compound; system; functional; remark; result
a-In-Zn-O (cation ratio In:Zn = 5:1); "O atom (neighbours Zn at 2.00 Å (which has 4 O), In at 2.11 Å (5 O), In at 2.19 Å (6 O), In at 2.41 Å (5 O); 3.24 Å from the defect) at an O vacancy (charge 0; the missing O was bonded to 3 In; nearest metals In at 1.7 Å, In at 1.8 Å, In at 2.1 Å, In at 3.5 Å and In at 3.8 Å), 1 eV broadening, energy scale calibrated to ZnO's measured peak"; LAK with a full core hole on r2SCAN geometries; "not checked against measurements; a learned potential made the glass; it may ionize in a larger cell"; "O K-edge σ_abs at peak 1 of 4 0.94 Mb; oxygen K-edge photoabsorption cross section at peak 2 of 4 0.68 Mb; σ_peak (O K-edge XAS, peak 3 of 4) 0.61 Mb; O K-edge absorption cross section at the 4th of 4 peaks 0.38 Mb"
a-In-Zn-O (cation ratio In:Zn = 1:2); O atom (neighbours Zn at 1.97 Å (which has 4 O), Zn at 1.98 Å (4 O), Zn at 2.02 Å (4 O), In at 2.16 Å (6 O)), defect-free, quenched sample 3, 1 eV broadening, energy scale calibrated to ZnO's measured peak; r2SCAN with a full core hole; "not checked against measurements; a learned potential made the glass"; "O K-edge σ_abs at peak 1 of 3 1.05 Mb; oxygen K-edge photoabsorption cross section at peak 2 of 3 0.90 Mb; σ_peak (O K-edge XAS, peak 3 of 3) 0.37 Mb"
a-Ga-Zn-O (cation ratio Ga:Zn = 1:1); "O atom (of a hydroxyl; neighbours Ga at 1.88 Å (which has 5 O), Zn at 2.12 Å (4 O); H at 0.970 Å; 0.97 Å from the defect) at interstitial H (charge +1; as a hydroxyl; nearest metals Ga at 2.4 Å, Zn at 2.7 Å, Ga at 2.8 Å, Zn at 2.8 Å and Ga at 3.4 Å), 1 eV broadening, energy scale calibrated to ZnO's measured peak"; r2SCAN with a full core hole; "not checked against measurements; a learned potential made the glass"; "O K-edge σ_abs at peak 1 of 2 1.59 Mb; oxygen K-edge photoabsorption cross section at peak 2 of 2 0.76 Mb"
amorphous In-Ga-Zn oxide (In:Ga:Zn = 2:3:1); O atom (neighbours Ga at 1.96 Å (which has 5 O), In at 2.10 Å (6 O), In at 2.28 Å (6 O), In at 2.37 Å (6 O)), defect-free, quenched sample 3, 1 eV broadening, energy scale calibrated to ZnO's measured peak; LAK with a full core hole on r2SCAN geometries; "not checked against measurements; a learned potential made the glass"; "O K-edge σ_abs at peak 1 of 3 0.96 Mb; oxygen K-edge photoabsorption cross section at peak 2 of 3 0.80 Mb; σ_peak (O K-edge XAS, peak 3 of 3) 0.87 Mb"
a-Ga-Zn-O (cation ratio Ga:Zn = 1:5); O atom (neighbours Ga at 1.79 Å (which has 4 O), Zn at 1.92 Å (4 O), Zn at 1.93 Å (4 O)), defect-free, quenched sample 2, 1 eV broadening, energy scale calibrated to ZnO's measured peak; r2SCAN with half a core hole; "not checked against measurements; a learned potential made the glass"; "O K-edge σ_abs at peak 1 of 2 1.30 Mb; oxygen K-edge photoabsorption cross section at peak 2 of 2 0.53 Mb"
amorphous phase of In-Ga-Zn-O with 3:1:1 cation stoichiometry; O atom (neighbours In at 2.14 Å (which has 5 O), In at 2.32 Å (6 O), In at 2.34 Å (6 O), In at 2.41 Å (6 O)), defect-free, quenched sample 6, 1 eV broadening, energy scale calibrated to ZnO's measured peak; LAK with a full core hole on r2SCAN geometries; "not checked against measurements; a learned potential made the glass"; "O K-edge σ_abs at peak 1 of 2 0.92 Mb; oxygen K-edge photoabsorption cross section at peak 2 of 2 0.73 Mb"
amorphous phase of In-Ga-Zn-O with 3:2:1 cation stoichiometry; "O atom (neighbours In at 2.04 Å (which has 5 O), In at 2.07 Å (4 O), In at 2.25 Å (4 O); 3.54 Å from the defect) at an O vacancy (charge 0; the missing O was bonded to 2 In and 1 Ga; nearest metals In at 1.8 Å, In at 2.3 Å, Ga at 2.6 Å, Ga at 3.0 Å and Ga at 3.3 Å), 1 eV broadening, energy scale calibrated to ZnO's measured peak"; r2SCAN with a full core hole; "not checked against measurements; a learned potential made the glass; it may ionize in a larger cell"; "O K-edge σ_abs at peak 1 of 4 0.74 Mb; oxygen K-edge photoabsorption cross section at peak 2 of 4 0.81 Mb; σ_peak (O K-edge XAS, peak 3 of 4) 0.39 Mb; O K-edge absorption cross section at the 4th of 4 peaks 0.43 Mb"
a-In-Zn-O (cation ratio In:Zn = 2:1); O atom (neighbours In at 2.14 Å (which has 5 O), In at 2.19 Å (5 O), In at 2.24 Å (6 O), In at 2.28 Å (6 O)), defect-free, quenched sample 1, 1 eV broadening, energy scale calibrated to ZnO's measured peak; LAK with a full core hole on r2SCAN geometries; "not checked against measurements; a learned potential made the glass"; "O K-edge σ_abs at peak 1 of 4 1.17 Mb; oxygen K-edge photoabsorption cross section at peak 2 of 4 0.81 Mb; σ_peak (O K-edge XAS, peak 3 of 4) 0.39 Mb; O K-edge absorption cross section at the 4th of 4 peaks 0.40 Mb"
amorphous InGaZnO4 (cooled at 270 K/ps); "O atom (neighbours Ga at 1.86 Å (which has 4 O), Zn at 2.05 Å (4 O), In at 2.18 Å (6 O), In at 2.36 Å (6 O); 2.58 Å from the defect) at an O vacancy (charge 0; the missing O was bonded to 1 In, 2 Ga and 1 Zn; nearest metals In at 1.2 Å, Ga at 1.7 Å, Ga at 2.3 Å, Zn at 2.6 Å and In at 3.6 Å), 1 eV broadening, energy scale calibrated to ZnO's measured peak"; LAK with a full core hole on r2SCAN geometries; "not checked against measurements; a learned potential made the glass"; "O K-edge σ_abs at peak 1 of 3 1.38 Mb; oxygen K-edge photoabsorption cross section at peak 2 of 3 0.74 Mb; σ_peak (O K-edge XAS, peak 3 of 3) 0.67 Mb"
amorphous phase of In-Ga-Zn-O with 1:4:1 cation stoichiometry; O atom (neighbours Ga at 1.80 Å (which has 4 O), Ga at 1.85 Å (4 O), In at 2.31 Å (6 O)), defect-free, quenched sample 6, 1 eV broadening, energy scale calibrated to ZnO's measured peak; LAK with a full core hole on r2SCAN geometries; "not checked against measurements; a learned potential made the glass"; "O K-edge σ_abs at peak 1 of 3 0.96 Mb; oxygen K-edge photoabsorption cross section at peak 2 of 3 0.79 Mb; σ_peak (O K-edge XAS, peak 3 of 3) 0.52 Mb"
amorphous In-Ga oxide (In:Ga = 2:1); "O atom (neighbours Ga at 1.89 Å (which has 6 O), In at 2.23 Å (6 O), In at 2.26 Å (6 O), In at 2.28 Å (4 O); 3.51 Å from the defect) at an O vacancy (charge 0; the missing O was bonded to 2 In and 2 Ga; nearest metals In at 1.7 Å, Ga at 1.7 Å, In at 2.1 Å, Ga at 2.9 Å and Ga at 3.6 Å), 1 eV broadening, energy scale calibrated to ZnO's measured peak"; r2SCAN with half a core hole; "not checked against measurements; a learned potential made the glass; includes a lasting rearrangement of the glass"; "O K-edge σ_abs at peak 1 of 3 1.27 Mb; oxygen K-edge photoabsorption cross section at peak 2 of 3 0.84 Mb; σ_peak (O K-edge XAS, peak 3 of 3) 1.01 Mb"
a-In-Ga-O (cation ratio In:Ga = 1:5); "O atom (neighbours Ga at 1.87 Å (which has 5 O), Ga at 1.88 Å (4 O), Ga at 1.96 Å (4 O); 2.87 Å from the defect) at an O vacancy (charge +2; the missing O was bonded to 2 In and 2 Ga; nearest metals Ga at 2.0 Å, In at 2.4 Å, In at 3.0 Å, Ga at 3.1 Å and In at 3.3 Å), 1 eV broadening, energy scale calibrated to ZnO's measured peak"; r2SCAN with a full core hole; "not checked against measurements; a learned potential made the glass; includes a lasting rearrangement of the glass"; "O K-edge σ_abs at peak 1 of 3 0.94 Mb; oxygen K-edge photoabsorption cross section at peak 2 of 3 0.90 Mb; σ_peak (O K-edge XAS, peak 3 of 3) 1.10 Mb"